{"formula": "2H-WS2", "sg": "P63/mmc", "case": "+2% biaxial strain in the (0001) plane", "xc": "r²SCAN+D3(BJ)", "unit cell dimension a [Å]": 3.232, "lattice constant c [Å]": 12.31, "crystal density [g/cm^3]": 7.395, "⟨d_NN⟩ [Å]": 2.420, "shortest W–neighbor distance in the first coordination shell [Å]": 2.420, "distance from tungsten to the furthest atom in its first coordination sphere [Å]": 2.420, "experiment": "unstrained WS2 (P63/mmc): density = 7.51 g/cm³; unstrained WS2 (tungstenite, P63/mmc): a = 3.154, c = 12.362 Å"}
{"formula": "scandium indium nitride Sc5InN6", "sg": "Pmmm", "xc": "GGA-PBEsol", "remark": "without LO-TO splitting", "ω_max(Γ) [cm-1]": 631}